Calculated properties

GGA-PBEsol gives the band of the rock of CH3 bonded to C (mixed with the wag of CH2 bonded to C and Si; one mode per cell) at the reacting site after the step O-H* + Si(nPr)(OMe)3 → O-Si(nPr)(OMe)2* + MeOH on α-cristobalite SiO2(101) with 4.9 single silanols per nm² (1.6 nm² cell) (remark: not checked against measurements; the product may have lower forms; rough, from few k-points) a total in-plane IR intensity per cell (both components added) of 3.5 km/mol.
r2SCAN+rVV10 predicts that the band of the symmetric N-H stretch of NH2 bonded to Si (2 modes per cell) at the reacting site after the step N-H* + Hf(NEtMe)4 → N-Hf(NEtMe)3* + HNEtMe on β-Si3N4(0001) surface terminated with 6.0 NH2 and 6.0 NH per nm² (A_cell = 1.5 nm²) (remark: not checked against measurements; the product may have lower forms) has an absolute IR intensity A per cell (E-field perpendicular to the surface) of 8.3 km/mol.
rev-vdW-DF2 predicts that the band of the Ge-H stretch of GeH2 bonded to two Si (the higher in wavenumber of 2 such; one mode per cell) at the reacting site before the step H* + H* → H2(g) (with both atoms from the first of two neighbouring top atoms that aren't dimerised (SiH-H and GeH-H); each site atom also has an outer H) on H:Si(001)-2×1 (A_cell = 2.4 nm²) (remark: not checked against measurements) has an absolute IR intensity A per cell (E-field perpendicular to the surface) of 8.3 km/mol.